First-principles data

At the r2SCAN level, orthorhombic MgAl2SiP4 in Pmn2_1 shows an E_form of -0.63 eV per atom.